DFT results

At the r2SCAN+rVV10 level, antipolar orthorhombic (Pbca) Hf0.25Zr0.75O2 with Ba on 3.12% of the cation sites and compensating vacancies on 1.56% of the O sites (stress-free, one quasi-random Zr24Hf7BaO63 cell) shows an effective coordination number of oxygen of 3.3 and a mean bond length at O sites of 2.141 angstrom.

According to r2SCAN+rVV10, antipolar orthorhombic (Pbca) ZrO2 with Al on 6.25% of the cation sites and Ta on 6.25% of the cation sites (clamped to the polar phase's (001) plane at -2% biaxial strain, in its own lowest orientation, one quasi-random Zr28Al2Ta2O64 cell) has an effective coordination number of oxygen of 3.3 and a mean bond length at O sites of 2.121 angstrom.

At the r2SCAN+rVV10 level, antipolar orthorhombic (Pbca) ZrO2 with Si on 3.12% of the cation sites and Ti on 3.12% of the cation sites (stress-free, one quasi-random Zr30SiTiO64 cell) shows an effective coordination number of oxygen of 3.3 and a mean bond length at O sites of 2.116 angstrom.

According to r2SCAN+rVV10, Li/Y co-substituted ZnO in the layered hexagonal phase, kept flat, with cation-site fractions of 16.7% and 16.7%, respectively (no applied stress, one SQS realization with cell contents Zn₃₂Li₈Y₈O₄₈) has an effective coordination number of oxygen of 4.2 and a mean bond length at O sites of 2.051 angstrom.

At the r2SCAN+rVV10 level, (Ba, Ta)-codoped t-HfO₂ (P42/nmc) with dopants on 3.12% and 6.25% of cation sites, respectively (no applied stress, one SQS realization with cell contents Hf₂₉Ta₂BaO₆₄) (remark: the tetragonal cell is distorted, and is tetragonal only on average) shows an effective coordination number of oxygen of 3.3 and a mean bond length at O sites of 2.130 angstrom.

At the r2SCAN+rVV10 level, antipolar orthorhombic (Pbca) HfO2 with La on 3.12% of the cation sites and P on 3.12% of the cation sites (stress-free, one quasi-random Hf30LaPO64 cell) shows an effective coordination number of oxygen of 3.2 and a mean bond length at O sites of 2.095 angstrom.

According to r2SCAN+rVV10, aluminum-doped Hf₀.₅Zr₀.₅O₂ in the polar Pca2_1 phase, Al on 12.5% of cation sites with compensating V_O on 3.12% of O sites (epitaxially strained to the (001) plane of the polar phase at -2% biaxial strain, in its own lowest-energy orientation, single Hf₁₄Zr₁₄Al₄O₆₂ SQS) has an effective coordination number of oxygen of 3.2 and a mean bond length at O sites of 2.089 angstrom.